Simulation summary

Compound, Case, Theory, Remark, NQCC C_Q for ¹⁷O [MHz]
"InGaZnO₄ (amorphous, quench rate = 270 K/ps)", "O atom (bonded to 1 Ga and 2 Zn; 3.33 Å from the defect) at an O vacancy holding two H (charge +2; as one H on metal and a hydroxyl; the missing O was bonded to 2 In and 2 Ga; nearest metals Ga at 1.8 Å, In at 2.0 Å, Ga at 2.4 Å, In at 2.6 Å and In at 3.7 Å)", LAK on r²SCAN geometries, such values missed their lab check; a learned potential made the glass, 5.17